crystal	case	theory	minimum interatomic distance between Cl of the adsorbed molecule and Ru of the substrate surface [angstrom]	minimum Hf(molecule)–O(inhibitor) distance [angstrom]	elevation of the precursor's Hf above the highest non-hydrogen atom of the undisturbed layer [angstrom]	net Bader charge on the adsorbed molecule [e]
bare ruthenium(0001)	HfCl4 adsorbed on a full inhibitor layer of HCOOH (bound by HCOOH → CHO2* + ½ H2; 7.6 per nm²), A = 1.57 nm² per cell	r2SCAN+rVV10	2.39	2.24	1.3	0.03